According to MACE-MPA-0 (machine-learned potential), Zr2TiCo2Si3 (Cmc2_1) has a polycrystalline transverse sound velocity of 3.807 km/s and a Debye temperature from elastic wave velocities of 512.8 K.

According to SG4, Mg3BeC2 (Pn-3m) (remark: doubtful: the cell and its end members may not have kept one structure) has a mixing energy relative to Mg2C and Be2C in the Fm-3m structure of 243.6 meV/atom.

According to HSE, a neutral Cu-on-Nb antisite (next to 10 Co, 2 Cu, 3 Nb and 1 Ta) in TaNb3Co6Cu2 (Cm) (36-atom cell) has a DOS near EF (about ±0.4 eV) of 0.663 states/eV per atom.

At the GGA-PBEsol level, the (11-20) surface of Sc2PBi (R3m) (3.7 Å film) shows a DOS near EF (about ±0.2 eV) of 0.115 states/eV per atom.